r²SCAN+rVV10 predicts that triclinic C3H14N2O11S2U [P-1] has an electron DOS effective mass of 45 m0, an electron effective density of states (Nc) at 300 K of 7.7e+21 cm^-3, an energy difference between the first and second conduction bands of 0.00 eV, a hole effective mass mh* of 9.5 m0, a hole density-of-states effective mass of 9.2 m0 and a valence band effective density of states Nv at 300 K of 7e+20 cm^-3. r2SCAN predicts that KTaB2O6 [Pmn21] has an electron DOS effective mass of 1.5 m0, an electron effective density of states (Nc) at 300 K of 4.8e+19 cm^-3, an energy difference between the first and second conduction bands of 0.18 eV, a hole effective mass mh* of 2.5 m0, a hole density-of-states effective mass of 7.1 m0 and a valence band effective density of states Nv at 300 K of 4.7e+20 cm^-3. r²SCAN+rVV10 gives tetragonal Cs4NpO5 [I4/m] an electron DOS effective mass of 0.90 m0, an electron effective density of states (Nc) at 300 K of 2.1e+19 cm^-3, an energy distance to the next-lowest conduction band with the same spin orientation of 0.15 eV, a hole density-of-states effective mass of 28 m0, a valence band effective density of states Nv at 300 K of 3.6e+21 cm^-3 and an energy separation to the next valence band of the same spin of 0.68 eV. r²SCAN+rVV10 gives Mg7SBr12 [R-3] an electron DOS effective mass of 0.31 m0, an electron effective density of states (Nc) at 300 K of 4.3e+18 cm^-3, an energy difference between the first and second conduction bands of 0.83 eV, a hole effective mass mh* of 5.5 m0, a hole density-of-states effective mass of 8.5 m0 and a valence band effective density of states Nv at 300 K of 6.2e+20 cm^-3. r2SCAN predicts that rhombohedral Ba6Bi2Al12O27 [R3] has an electron DOS effective mass of 3.3 m0, an electron effective density of states (Nc) at 300 K of 1.5e+20 cm^-3, an energy difference between the first and second conduction bands of 0.02 eV, a hole effective mass mh* of 12 m0, a hole density-of-states effective mass of 11 m0 and a valence band effective density of states Nv at 300 K of 8.6e+20 cm^-3. r²SCAN+rVV10 predicts that triclinic C2H13NO12Se2U [P-1] has an electron DOS effective mass of 38 m0, an electron effective density of states (Nc) at 300 K of 5.8e+21 cm^-3, an energy difference between the first and second conduction bands of 0.00 eV, a hole density-of-states effective mass of 22 m0, a valence band effective density of states Nv at 300 K of 2.6e+21 cm^-3 and an energy separation ΔE to the next valence band of 0.01 eV. r²SCAN+rVV10 predicts that trigonal Pr2H2I3Br [P3m1] has an electron DOS effective mass of 4.5 m0, an electron effective density of states (Nc) at 300 K of 2.4e+20 cm^-3, an energy difference between the first and second conduction bands of 0.20 eV, a hole effective mass mh* of 1.6 m0, a hole density-of-states effective mass of 2.3 m0 and a valence band effective density of states Nv at 300 K of 8.9e+19 cm^-3. r2SCAN predicts that orthorhombic Ca2SiS4 [Ama2] has an electron DOS effective mass of 1.9 m0, an electron effective density of states (Nc) at 300 K of 6.4e+19 cm^-3, an energy difference between the first and second conduction bands of 0.23 eV, a hole effective mass mh* of 1.3 m0, a hole density-of-states effective mass of 1.4 m0 and a valence band effective density of states Nv at 300 K of 4e+19 cm^-3. r2SCAN predicts that monoclinic Lu2MoO6 [C2/c] has an electron DOS effective mass of 8.4 m0, an electron effective density of states (Nc) at 300 K of 6.1e+20 cm^-3, an energy difference between the first and second conduction bands of 0.00 eV, a hole effective mass mh* of 2.6 m0, a hole density-of-states effective mass of 6.9 m0 and a valence band effective density of states Nv at 300 K of 4.5e+20 cm^-3. r2SCAN predicts that monoclinic ScP3O9 [Cc] has an electron DOS effective mass of 9.2 m0, an electron effective density of states (Nc) at 300 K of 7.1e+20 cm^-3, an energy difference between the first and second conduction bands of 0.00 eV, a hole effective mass mh* of 9.7 m0, a hole density-of-states effective mass of 11 m0 and a valence band effective density of states Nv at 300 K of 8.6e+20 cm^-3. r2SCAN gives orthorhombic Cs2RbPO4 [Imm2] an electron DOS effective mass of 0.54 m0, an electron effective density of states (Nc) at 300 K of 1e+19 cm^-3, an energy difference between the first and second conduction bands of 1.19 eV, a hole effective mass mh* of 8.6 m0, a hole density-of-states effective mass of 9.1 m0 and a valence band effective density of states Nv at 300 K of 6.8e+20 cm^-3. r²SCAN+rVV10 gives SrB2Br8 [C2/c] an electron DOS effective mass of 2.2 m0, an electron effective density of states (Nc) at 300 K of 8.4e+19 cm^-3, an energy difference between the first and second conduction bands of 0.03 eV, a hole effective mass mh* of 12 m0, a hole density-of-states effective mass of 16 m0 and a valence band effective density of states Nv at 300 K of 1.5e+21 cm^-3. r2SCAN predicts that triclinic K2S2O8 [P-1] has an electron DOS effective mass of 21 m0, an electron effective density of states (Nc) at 300 K of 2.4e+21 cm^-3, an energy difference between the first and second conduction bands of 1.78 eV, a hole effective mass mh* of 29 m0, a hole density-of-states effective mass of 21 m0 and a valence band effective density of states Nv at 300 K of 2.4e+21 cm^-3. r²SCAN+rVV10 predicts that Ca4SiI4 [C2/m] has an electron DOS effective mass of 1.1 m0, an electron effective density of states (Nc) at 300 K of 3e+19 cm^-3, an energy difference between the first and second conduction bands of 0.67 eV, a hole effective mass mh* of 0.91 m0, a hole density-of-states effective mass of 2.3 m0 and a valence band effective density of states Nv at 300 K of 8.5e+19 cm^-3. r2SCAN gives monoclinic Na2PmHoS4 [P2/m] an electron DOS effective mass of 0.95 m0, an electron effective density of states (Nc) at 300 K of 2.3e+19 cm^-3, an energy difference between the first and second conduction bands of 0.04 eV, a hole effective mass mh* of 1.2 m0, a hole density-of-states effective mass of 2.4 m0 and a valence band effective density of states Nv at 300 K of 9.1e+19 cm^-3. r2SCAN predicts that SrMg2(PO4)2 [P-3] has an electron DOS effective mass of 0.51 m0, an electron effective density of states (Nc) at 300 K of 9.2e+18 cm^-3, an energy difference between the first and second conduction bands of 2.25 eV, a hole effective mass mh* of 9.4 m0, a hole density-of-states effective mass of 19 m0 and a valence band effective density of states Nv at 300 K of 2.1e+21 cm^-3.